First-principles data

We ran rev-vdW-DF2 on the band of the Hf-Cl stretch of Cl bonded to Hf (mixed with the Hf-O stretch of OH bonded to Hf and Sn; one mode per cell) at the reacting site after the step Sn-O-H* + HfCl4 → Sn-O-HfCl3* + HCl (earlier: SnCl4 binds at O-H and loses Cl as HCl, then H2O replaces the grafted group's Cl with OH, releasing HCl (three times)) on α-cristobalite SiO$_{2}$(101) slab bearing 4.9 single silanols (≡Si-OH) per square nanometer of surface (A$_{cell}$ = 1.6 nm²) (remark: the product may have lower forms) and found that its mean length of the stretching bonds is 2.326 Å.
When the band of the antisymmetric N-C stretch of CH3 bonded to N (2 modes per cell) at the reacting site before the step N-Hf(NH2)(NMe2)2* + NH3 → N-Hf(NH2)2(NMe2)* + HNMe2 (earlier: Hf(NMe2)4 binds at N-H and loses NMe2 as HNMe2, then NH3 replaces the grafted group's NMe2 with NH2, releasing HNMe2) on β-Si$_{3}$N$_{4}$(0001) with 6.0 NH$_{2}$/nm² and 6.0 NH/nm² (A$_{cell}$ = 1.5 nm²) is calculated with r2SCAN+rVV10, the mean length of the stretching bonds is 1.446 Å and the Cartesian force constant between the bond's two atoms (along the bond) is 20.4 eV/Å².
We ran rev-vdW-DF2 on the band of the Si-H stretch of SiH bonded to three Si (2 modes per cell) beside the reacting site before the step AsH3(g) → AsH2* + H* (at two bonded surface atoms (bare Ge and bare Ge)) on otherwise H-covered Si(110) (1.3 nm² cell) and found that its mean length of the stretching bonds is 1.509 Å.